crystal	theory	remark	result
BSiON glass (18.6 at.% B, 18.6 at.% Si, 57.7 at.% O and 5 at.% N)	r2SCAN+rVV10	a learned potential made the glass	volumetric mass density 2.104 g/cc; Young's modulus E 46.5 GPa; average coordination number of the cations 3.46; mean bond length ⟨d⟩ 1.521 Å; E_form -2.59 eV atom⁻¹
amorphous Ge22As19S59	a learned potential	-	volumetric mass density 2.836 g/cc; number density (ρ_N) 34.77 atoms/nm³; ⟨CN⟩ 2.633
Se-P glass (8 at.% P, balance Se)	r2SCAN meta-GGA	a learned potential made the glass	low-frequency dielectric constant 8.88
Sb-Te-S-Si glass (17 at.% Te, 16 at.% S and 7 at.% Si, balance Sb)	r2SCAN with HSE06's shift	a learned potential made the glass; this method failed a lab check: Tauc gap, between like materials	calculated Tauc optical gap 0.382 eV
SiBON glass (32.9 at.% Si, 2.9 at.% B, 52.7 at.% O and 11.6 at.% N)	r2SCAN+rVV10	a learned potential made the glass	volumetric mass density 2.358 g/cc; Young's modulus E 82.6 GPa; average coordination number of the cations 3.89; mean bond length ⟨d⟩ 1.632 Å; E_form -2.51 eV atom⁻¹
SiAlON glass (34.8 at.% Si, 2.6 at.% Al, 40.7 at.% O and 21.9 at.% N)	r2SCAN meta-GGA	a learned potential made the glass	low-frequency dielectric constant 5.51
Sb-Te-Ge glass (37 at.% Te and 25 at.% Ge, balance Sb)	r2SCAN with HSE06's shift	a learned potential made the glass; this method failed a lab check: Tauc gap, between like materials	calculated Tauc optical gap 0.405 eV
amorphous Nb50Zr45Hf5 oxide	r2SCAN with HSE06's shift	a learned potential made the glass	calculated Tauc optical gap 4.36 eV; refractive index at a wavelength of 633 nm 2.222
boron silicon germanium oxide glass (B₀.₄₄Si₀.₃₉Ge₀.₁₇O₁.₇₈)	r2SCAN+rVV10	a learned potential made the glass	volumetric mass density 2.286 g/cc; Young's modulus E 38.2 GPa; average coordination number of the cations 3.55; mean bond length ⟨d⟩ 1.550 Å; E_form -2.55 eV atom⁻¹
amorphous Si59Mg35Y6 oxynitride with 30% N	r2SCAN meta-GGA	a learned potential made the glass	low-frequency dielectric constant 8.73
gallium silicon germanium oxide glass (Ga₀.₅Si₀.₃Ge₀.₂O₁.₇₅)	r2SCAN meta-GGA	a learned potential made the glass	low-frequency dielectric constant 7.48
zinc tungsten silicon tin oxide glass (Zn₀.₅₁W₀.₂Si₀.₁₉Sn₀.₁O₁.₆₉)	r2SCAN+rVV10	a learned potential made the glass	volumetric mass density 5.352 g/cc; Young's modulus E 64.6 GPa; average coordination number of the cations 4.58; mean bond length ⟨d⟩ 1.901 Å; E_form -2.09 eV atom⁻¹
Ge₂S₃ glass	HSE06 hybrid DFT	a learned potential made the glass	calculated band gap excluding tail states 2.57 eV
amorphous Al64Ge27Y9 oxide	r2SCAN meta-GGA	a learned potential made the glass	low-frequency dielectric constant 9.49
amorphous Si62Zn22Al16 oxide	r2SCAN+rVV10	a learned potential made the glass	volumetric mass density 2.863 g/cc; Young's modulus E 72.6 GPa; average coordination number of the cations 4.03; mean bond length ⟨d⟩ 1.725 Å; E_form -2.76 eV atom⁻¹
Se-Ge-In glass (32 at.% Ge and 16 at.% In, balance Se)	r2SCAN with HSE06's shift	a learned potential made the glass	refractive index at a wavelength of 1550 nm 3.378